Calculated properties

bare (100) surface of ZrN, ordered monolayer of the carboxylic acid C5H10O2 (R-COOH → RCOO* + ½ H2, R = butyl), surface density 4.77 molecules per nm², 1 in each cell; rev-vdW-DF2 (remark: this kind of calculation missed its lab check; such changes were mostly too negative); work function shift ΔΦ on coating 0.13 eV
bare β-Ga2O3(010), ordered monolayer of C6H6O (R-OH → RO* + H*, R = phenyl, H* on a surface anion), 1.46 molecules per nm², 1 per cell; r2SCAN+rVV10 on rev-vdW-DF2 geometries (remark: this kind of calculation missed its lab check; such changes were mostly too negative; includes a rearrangement of the surface); surface-dipole contribution to the work function change on coating (vacuum-level step, no band bending) -0.15 eV
bare TiN(100), ordered monolayer of the carboxylic acid C12H24O3 (R-COOH → RCOO* + ½ H2, R = 11-hydroxyundecyl), 3.2 molecules per nm², 2 per cell; optB88-vdW on rev-vdW-DF2 geometries (remark: this kind of calculation missed its lab check; such changes were mostly too negative; noisy by about 0.05 eV); work function shift ΔΦ on coating -0.03 eV
bare Pt(111) surface, ordered monolayer of the alkyne C8H6 (R-C≡CH → RCC* + ½ H2, R = phenyl), surface density 4.28 molecules per nm², 2 in each cell; r2SCAN+rVV10 on rev-vdW-DF2 geometries (remark: this kind of calculation missed its lab check; such changes were mostly too negative); work function shift ΔΦ on coating -2.61 eV
bare Cu(100) surface, ordered monolayer of the amine C10H6F17N (R-NH2 → RNH2*, R = 1H,1H,2H,2H-perfluorodecyl), surface density 2.25 molecules per nm², 1 in each cell; r2SCAN+rVV10 on rev-vdW-DF2 geometries (remark: this kind of calculation missed its lab check; such changes were mostly too negative); work function shift ΔΦ on coating -1.01 eV
bare Ta(110) surface, ordered monolayer of the phosphonic acid C2H7O3P (R-PO(OH)2 → RPO3H* + ½ H2, R = ethyl), surface density 3.72 molecules per nm², 2 in each cell; BEEF-vdW on rev-vdW-DF2 geometries (remark: this kind of calculation missed its lab check; such changes were mostly too negative); work function shift ΔΦ on coating -2.77 eV
bare (110) surface of RuAl, ordered monolayer of the alcohol C18H38O (R-OH → RO* + ½ H2, R = octadecyl), surface density 5.32 molecules per nm², 2 in each cell; rev-vdW-DF2 (remark: this kind of calculation missed its lab check; r2SCAN+rVV10's magnetism here may be an artefact; such changes were mostly too negative); work function shift ΔΦ on coating -2.20 eV
bare W(110) surface, ordered monolayer of the carboxylic acid C13H23F3O2 (R-COOH → RCOO* + ½ H2, R = 12,12,12-trifluorododecyl), surface density 3.54 molecules per nm², 1 in each cell; rev-vdW-DF2 (remark: this kind of calculation missed its lab check; such changes were mostly too negative; a carboxylate has bent over, and binds through its carbon too); work function shift ΔΦ on coating -0.24 eV
bare GaN(10-10), ordered monolayer of the carboxylic acid C8H8O2 (R-COOH → RCOO* + H*, R = benzyl, H* on a surface anion), 2.43 molecules per nm², 2 per cell; BEEF-vdW on rev-vdW-DF2 geometries (remark: this kind of calculation missed its lab check; such changes were mostly too negative); surface-dipole contribution to the work function change on coating (vacuum-level step, no band bending) -1.17 eV
bare tetragonal SrTiO3(001), TiO2-ended, ordered monolayer of the phosphonic acid C12H27O3P (R-PO(OH)2 → RPO3H* + H*, R = dodecyl, H* on a surface anion), surface density 2.2 molecules per nm², 2 in each cell; BEEF-vdW on rev-vdW-DF2 geometries (remark: this kind of calculation missed its lab check; such changes were mostly too negative); surface-dipole contribution to the work function change on coating (vacuum-level step, no band bending) -0.63 eV
bare Re(0001) surface, ordered monolayer of the carboxylic acid C11H5F17O2 (R-COOH → RCOO* + ½ H2, R = 1H,1H,2H,2H-perfluorodecyl), surface density 2.54 molecules per nm², 1 in each cell; r2SCAN+rVV10 on rev-vdW-DF2 geometries (remark: this kind of calculation missed its lab check; such changes were mostly too negative); work function shift ΔΦ on coating 0.03 eV
adsorbate-free α-Al2O3(1-102), ordered monolayer of the phosphonic acid C10H6F17O3P (R-PO(OH)2 → RPO3H* + H*, R = 1H,1H,2H,2H-perfluorodecyl, H* on a surface anion), surface density 2.05 molecules per nm², 1 in each cell; r2SCAN+rVV10 on rev-vdW-DF2 geometries (remark: this kind of calculation missed its lab check; such changes were mostly too negative); surface-dipole contribution to the work function change on coating (vacuum-level step, no band bending) 0.65 eV
hydroxylated rutile SnO2(110), with 4.7 terminal OH and 4.7 bridging OH per nm², ordered monolayer of the aminosilane C12H29NSi (O-H* + R-SiMe2(NMe2) → O-SiMe2R* + HNMe2, R = octyl), surface density 2.33 molecules per nm², 1 in each cell; r2SCAN+rVV10 on rev-vdW-DF2 geometries (remark: this kind of calculation missed its lab check; sensitive to the slab's thickness; such changes were mostly too negative); surface-dipole contribution to the work function change on coating (vacuum-level step, no band bending) -0.22 eV
uncoated rutile-phase TiO2(110), ordered monolayer of the amine C4H11N (R-NH2 → RNH2*, R = butyl), surface density 3.49 molecules per nm², 2 in each cell; BEEF-vdW on rev-vdW-DF2 geometries (remark: this kind of calculation missed its lab check; sensitive to the slab's thickness; such changes were mostly too negative); surface-dipole contribution to the work function change on coating (vacuum-level step, no band bending) -2.05 eV
4H-SiC(0001), with one OH on each top Si atom, ordered monolayer of the aminosilane C16H37NSi (O-H* + R-SiMe2(NMe2) → O-SiMe2R* + HNMe2, R = dodecyl), 2.04 molecules per nm², 1 per cell; BEEF-vdW on rev-vdW-DF2 geometries (remark: this kind of calculation missed its lab check; on the hexagonally stacked one of this polytype's two terraces; such changes were mostly too negative; the uncoated slab has two close forms, which differ in work function); surface-dipole contribution to the work function change on coating (vacuum-level step, no band bending) 0.07 eV
bare Ir(111), ordered monolayer of the amine C12H27N (R-NH2 → RNH2*, R = dodecyl), 5.24 molecules per nm², 1 per cell; optB88-vdW on rev-vdW-DF2 geometries (remark: this kind of calculation missed its lab check; such changes were mostly too negative; noisy by about 0.05 eV); work function shift ΔΦ on coating -3.69 eV
bare Al(111), ordered monolayer of the alcohol C8H18O (R-OH → RO* + ½ H2, R = octyl), 3.63 molecules per nm², 1 per cell; r2SCAN+rVV10 on rev-vdW-DF2 geometries (remark: this kind of calculation missed its lab check; such changes were mostly too negative; a thicker slab binds a little more weakly); work function shift ΔΦ on coating -1.48 eV
bare (001) surface of the monoclinic polymorph of ZrO2, ordered monolayer of the amine C10H6F17N (R-NH2 → RNH2*, R = 1H,1H,2H,2H-perfluorodecyl), surface density 1.86 molecules per nm², 1 in each cell; r2SCAN+rVV10 on rev-vdW-DF2 geometries (remark: this kind of calculation missed its lab check; such changes were mostly too negative; the surface may rebuild to a lower form); surface-dipole contribution to the work function change on coating (vacuum-level step, no band bending) -0.54 eV
bare (110) surface of RuO2, ordered monolayer of the alcohol C12H26O (R-OH → RO* + H*, R = dodecyl, H* on a surface anion), surface density 2.55 molecules per nm², 1 in each cell; r2SCAN+rVV10 on rev-vdW-DF2 geometries (remark: this kind of calculation missed its lab check; r2SCAN+rVV10's magnetism here may be an artefact; such changes were mostly too negative; without spin, though the layer may be magnetic); work function shift ΔΦ on coating -0.75 eV
clean wz-ZnO(10-10) surface, ordered monolayer of the carboxylic acid C12H22O2 (R-COOH → RCOO* + H*, R = undec-10-enyl, H* on a surface anion), surface density 3.98 molecules per nm², 2 in each cell; r2SCAN+rVV10 on rev-vdW-DF2 geometries (remark: this kind of calculation missed its lab check; such changes were mostly too negative); surface-dipole contribution to the work function change on coating (vacuum-level step, no band bending) -0.12 eV
β-Si3N4(0001) with 6.0 OH and 6.0 NH per nm², ordered monolayer of the aminosilane C15H36N2Si (O-H* + R-SiMe2(NMe2) → O-SiMe2R* + HNMe2, R = 11-aminoundecyl), 2 molecules per nm², 1 per cell; rev-vdW-DF2 (remark: this kind of calculation missed its lab check; such changes were mostly too negative); surface-dipole contribution to the work function change on coating (vacuum-level step, no band bending) -0.61 eV
bare Ru(0001) surface, ordered monolayer of the sulfonic acid C10H5F17O3S (R-SO3H → RSO3* + ½ H2, R = 1H,1H,2H,2H-perfluorodecyl), surface density 2.27 molecules per nm², 1 in each cell; r2SCAN+rVV10 on rev-vdW-DF2 geometries (remark: this kind of calculation missed its lab check; such changes were mostly too negative); work function shift ΔΦ on coating -0.84 eV
bare Au(111) surface, ordered monolayer of the carboxylic acid C12H24O3 (R-COOH → RCOO* + ½ H2, R = 11-hydroxyundecyl), surface density 5.49 molecules per nm², 2 in each cell; BEEF-vdW on rev-vdW-DF2 geometries (remark: this kind of calculation missed its lab check; such changes were mostly too negative; without the herringbone reconstruction); work function shift ΔΦ on coating -0.82 eV
bare Nb(110), ordered monolayer of the thiol C6H6S (R-SH → RS* + ½ H2, R = phenyl), 3.72 molecules per nm², 2 per cell; rev-vdW-DF2 (remark: this kind of calculation missed its lab check; such changes were mostly too negative; a ring has leant over, and binds through its carbons); work function shift ΔΦ on coating -1.60 eV